Simulation summary

When Hf$_{4}$N$_{4}$Zr (No. 87) is calculated with DFT-r2SCAN, the formation enthalpy is -1.75 eV/atom.
When Cu$_{2}$HgIn$_{2}$S$_{5}$ (No. 20) is calculated with DFT-HSE06, the formation enthalpy is -0.56 eV/atom.
We ran DFT-r2SCAN on Er$_{4}$GaS$_{2}$ (No. 63) and found that its formation enthalpy is -1.53 eV/atom.
We ran DFT-r2SCAN on Ge$_{2}$NiZr$_{2}$ (No. 12) and found that its formation enthalpy is -0.84 eV/atom.
When Au$_{11}$Mn$_{3}$ (No. 12) is calculated with DFT-r2SCAN, the formation enthalpy is -0.21 eV/atom.
When O$_{4}$Pd$_{2}$Y (No. 88) is calculated with DFT-r2SCAN, the formation enthalpy is -1.81 eV/atom.
We ran DFT-r2SCAN on Ru$_{2}$TaY (No. 225) and found that its formation enthalpy is -0.37 eV/atom.
We ran DFT-r2SCAN on DyAuTl2 (I4/mmm) and found that its formation enthalpy is -0.47 eV/atom.
When GaLiO$_{4}$Ti (No. 74) is calculated with r2SCAN+U, the formation enthalpy is -2.68 eV/atom.
We ran r2SCAN+rVV10 on Sb2P3Te9 (P21/c) and found that its formation enthalpy is 0.05 eV/atom.
When BCaRu (No. 129) is calculated with vdW-DF3-opt2, the formation enthalpy is -0.28 eV/atom.
When Be$_{3}$Co (No. 139) is calculated with DFT-r2SCAN, the formation enthalpy is -0.22 eV/atom.
When chalcopyrite MgP$_{2}$Sn is calculated with HSE06+D3, the formation enthalpy is -0.37 eV/atom.
We ran DFT-r2SCAN on Fe2P-type Mn$_{2}$P and found that its formation enthalpy is -0.54 eV/atom.
When AsSe$_{2}$ (No. 5) is calculated with r2SCANh, the formation enthalpy is -0.11 eV/atom.
We ran HSEsol on Cu$_{2}$Se$_{3}$Si (No. 9) and found that its formation enthalpy is -0.43 eV/atom.